Cu7AuAg4Sn4 (P-43m)
functional: r²SCAN+rVV10
remark: doubtful: it includes the strain energy of another functional's geometry
formation energy: 0.07 eV per atom

ordered GeS0.25Se0.25Te0.5 (#6), nanosheet, 1 layer
functional: rev-vdW-DF2
formation energy: -0.10 eV per atom

MgZnO2 (R-3m)
functional: PBE+D3
remark: doubtful: it includes the strain energy of another functional's geometry
formation energy: -2.04 eV per atom

Ga2AlN2As (#156)
functional: PET-OMat-S (machine-learned potential)
formation energy: -0.42 eV per atom